[r2SCAN molecular dynamics] diantimony tritelluride (Sb2Te3), lattice Sb atom given an initial recoil energy, tetradymite structure, bonded to 6 Te, 140-atom cell at 0 K, at r2SCAN+rVV10's lattice, kicked along [-0.07 1 -0.93 -0.04], 44° from pointing at a bonded neighbour, on a line that passes 2.0 Å from the Sb atom 3.8 Å ahead (remark: not checked against measurements): energy stored in the relaxed damage (after a recoil of 9.95 eV) = 2.71 eV